[PET-OMat-S (machine-learned potential)] AlPdLa in Pnma: arithmetic mean of the Voigt and Reuss shear moduli = 23.52 GPa, aggregate Young's modulus Y (VRH) = 64.07 GPa, Poisson's ratio (Voigt–Reuss–Hill average) = 0.362, speed of sound (longitudinal, polycrystalline) = 4.005 km s⁻¹, polycrystalline shear wave velocity = 1.861 km s⁻¹, elastic Debye temperature θD = 222.0 K
[MACE-MPA-0 (machine-learned potential)] MoPt3 in R-3m: arithmetic mean of the Voigt and Reuss shear moduli = 78.90 GPa, aggregate Young's modulus Y (VRH) = 214.8 GPa, C11 = 370.3 GPa, C12 = 220.9 GPa, C13 = 168.4 GPa, C33 = 471.1 GPa
[MACE-MPA-0 (machine-learned potential)] Ga3NiSc3Ge2 in P-62m: arithmetic mean of the Voigt and Reuss shear moduli = 49.62 GPa, aggregate Young's modulus Y (VRH) = 126.5 GPa, C11 = 141.0 GPa, C12 = 70.39 GPa, C13 = 64.22 GPa, C33 = 165.5 GPa
[MACE-MPA-0 (machine-learned potential)] MgZr3P in Pm-3m: arithmetic mean of the Voigt and Reuss shear moduli = 35.39 GPa, aggregate Young's modulus Y (VRH) = 93.47 GPa, C11 = 206.9 GPa, C12 = 26.80 GPa, C44 = 16.68 GPa, Poisson's ratio (Voigt–Reuss–Hill average) = 0.321
[MACE-MPA-0 (machine-learned potential)] Co7LuCa2P3 in I-4m2: arithmetic mean of the Voigt and Reuss shear moduli = 48.45 GPa, aggregate Young's modulus Y (VRH) = 129.6 GPa, C11 = 193.4 GPa, C12 = 91.60 GPa, C13 = 109.8 GPa, C33 = 184.3 GPa
[PET-OMat-S (machine-learned potential)] Ag2CoSc3 in Cmmm: arithmetic mean of the Voigt and Reuss shear moduli = 30.46 GPa, aggregate Young's modulus Y (VRH) = 81.64 GPa, Poisson's ratio (Voigt–Reuss–Hill average) = 0.340, speed of sound (longitudinal, polycrystalline) = 4.546 km s⁻¹, polycrystalline shear wave velocity = 2.239 km s⁻¹, elastic Debye temperature θD = 282.2 K
[Stillinger-Weber (force field)] Hg6SSe2Te3 in Pmm2, using the Cd6SSe2Te3 cell parameters: arithmetic mean of the Voigt and Reuss shear moduli = 15.88 GPa, aggregate Young's modulus Y (VRH) = 42.92 GPa, Poisson's ratio (Voigt–Reuss–Hill average) = 0.351, speed of sound (longitudinal, polycrystalline) = 2.916 km s⁻¹, polycrystalline shear wave velocity = 1.397 km s⁻¹, elastic Debye temperature θD = 150.2 K
[MACE-MPA-0 (machine-learned potential)] ZnAg2Cu3 in Cmmm (remark: doubtful: it relaxed to a cell whose proportions differ from the given one's by over 8%): arithmetic mean of the Voigt and Reuss shear moduli = 27.43 GPa, aggregate Young's modulus Y (VRH) = 75.68 GPa, Poisson's ratio (Voigt–Reuss–Hill average) = 0.379, speed of sound (longitudinal, polycrystalline) = 3.948 km s⁻¹, polycrystalline shear wave velocity = 1.740 km s⁻¹, elastic Debye temperature θD = 240.3 K
[PET-OMat-S (machine-learned potential)] Al4PdGd2Si2 in I4/mmm: arithmetic mean of the Voigt and Reuss shear moduli = 51.79 GPa, aggregate Young's modulus Y (VRH) = 130.6 GPa, C11 = 153.7 GPa, C12 = 56.38 GPa, C13 = 55.63 GPa, C33 = 178.3 GPa
[PET-MAD-S 1.6 (machine-learned potential)] Mo4GaPbC2 in P-6m2: arithmetic mean of the Voigt and Reuss shear moduli = 59.63 GPa, aggregate Young's modulus Y (VRH) = 161.4 GPa, C11 = 302.6 GPa, C12 = 155.4 GPa, C13 = 128.1 GPa, C33 = 238.8 GPa
[r²SCAN] Pt3Ag5 in R-3m: arithmetic mean of the Voigt and Reuss shear moduli = 46.09 GPa, aggregate Young's modulus Y (VRH) = 126.1 GPa, C11 = 252.2 GPa, C12 = 131.6 GPa, C13 = 108.8 GPa, C33 = 236.4 GPa
[SevenNet-0 (machine-learned potential)] CsAg2Br3 in Cmcm: arithmetic mean of the Voigt and Reuss shear moduli = 3.63 GPa, aggregate Young's modulus Y (VRH) = 9.55 GPa, Poisson's ratio (Voigt–Reuss–Hill average) = 0.316, speed of sound (longitudinal, polycrystalline) = 1.768 km s⁻¹, polycrystalline shear wave velocity = 0.917 km s⁻¹, elastic Debye temperature θD = 91.12 K
[MACE-MPA-0 (machine-learned potential)] Mg6Se5S in P-62m: arithmetic mean of the Voigt and Reuss shear moduli = 32.72 GPa, aggregate Young's modulus Y (VRH) = 83.56 GPa, C11 = 108.5 GPa, C12 = 43.94 GPa, C13 = 27.84 GPa, C33 = 147.5 GPa
[GGA-PBEsol] AlSc4YN6 in P3m1: arithmetic mean of the Voigt and Reuss shear moduli = 144.4 GPa, aggregate Young's modulus Y (VRH) = 351.7 GPa, C11 = 402.3 GPa, C12 = 118.4 GPa, C13 = 98.42 GPa, C33 = 435.0 GPa
[r²SCAN] Sc4P3Bi in Pm-3m, using the Y4P3Bi cell parameters: arithmetic mean of the Voigt and Reuss shear moduli = 35.79 GPa, aggregate Young's modulus Y (VRH) = 82.61 GPa, C11 = 78.47 GPa, C12 = 20.44 GPa, C44 = 41.19 GPa, Poisson's ratio (Voigt–Reuss–Hill average) = 0.154
[SevenNet-0 (machine-learned potential)] CsHI2 in I4/mcm: arithmetic mean of the Voigt and Reuss shear moduli = 5.12 GPa, aggregate Young's modulus Y (VRH) = 12.66 GPa, C11 = 25.25 GPa, C12 = 8.20 GPa, C13 = 6.17 GPa, C33 = 5.27 GPa
[PET-OMat-S (machine-learned potential)] Ga2Tl2S3Te in Pm (remark: doubtful: it relaxed to a cell whose proportions differ from the given one's by over 8%): arithmetic mean of the Voigt and Reuss shear moduli = 11.27 GPa, aggregate Young's modulus Y (VRH) = 28.36 GPa, Poisson's ratio (Voigt–Reuss–Hill average) = 0.258, speed of sound (longitudinal, polycrystalline) = 2.450 km s⁻¹, polycrystalline shear wave velocity = 1.398 km s⁻¹, elastic Debye temperature θD = 152.7 K
[MACE-MPA-0 (machine-learned potential)] Co4Al2WMo in Amm2: arithmetic mean of the Voigt and Reuss shear moduli = 64.29 GPa, aggregate Young's modulus Y (VRH) = 173.0 GPa, Poisson's ratio (Voigt–Reuss–Hill average) = 0.345, speed of sound (longitudinal, polycrystalline) = 5.367 km s⁻¹, polycrystalline shear wave velocity = 2.608 km s⁻¹, elastic Debye temperature θD = 375.9 K
[PET-OMat-S+D3(BJ) (machine-learned potential)] neon in P63/mmc, under an applied pressure of 1.5 GPa (remark: doubtful: it relaxed to a cell whose proportions differ from the given one's by over 8%): arithmetic mean of the Voigt and Reuss shear moduli = 14.29 GPa, aggregate Young's modulus Y (VRH) = 36.53 GPa, C11 = 60.16 GPa, C12 = 12.74 GPa, C13 = 21.27 GPa, C33 = 28.44 GPa
[MACE-MPA-0 (machine-learned potential)] LaFeIrSi2 in I-4m2: arithmetic mean of the Voigt and Reuss shear moduli = 80.14 GPa, aggregate Young's modulus Y (VRH) = 200.1 GPa, C11 = 246.6 GPa, C12 = 80.17 GPa, C13 = 86.69 GPa, C33 = 198.6 GPa
[MACE-MPA-0 (machine-learned potential)] TlCdSbS in R3m: arithmetic mean of the Voigt and Reuss shear moduli = 12.07 GPa, aggregate Young's modulus Y (VRH) = 32.85 GPa, C11 = 57.80 GPa, C12 = 32.34 GPa, C13 = 27.82 GPa, C33 = 62.52 GPa
[PET-MAD-S 1.6 (machine-learned potential)] CdAg2SiS4 in I-42m: arithmetic mean of the Voigt and Reuss shear moduli = 16.80 GPa, aggregate Young's modulus Y (VRH) = 46.09 GPa, C11 = 73.27 GPa, C12 = 54.07 GPa, C13 = 51.38 GPa, C33 = 78.63 GPa
[SevenNet-l3i5 (machine-learned potential)] Ga7Ti in Fm-3m: arithmetic mean of the Voigt and Reuss shear moduli = 6.37 GPa, aggregate Young's modulus Y (VRH) = 18.57 GPa, C11 = 88.21 GPa, C12 = 66.78 GPa, C44 = 4.43 GPa, Poisson's ratio (Voigt–Reuss–Hill average) = 0.458
[PET-OMAD-S+D3(BJ) (machine-learned potential)] Ga5P2AsSb2 in I-4m2, using the In5P2AsSb2 cell parameters: arithmetic mean of the Voigt and Reuss shear moduli = 27.12 GPa, aggregate Young's modulus Y (VRH) = 57.34 GPa, C11 = 58.51 GPa, C12 = -2.66 GPa, C13 = 8.07 GPa, C33 = 50.33 GPa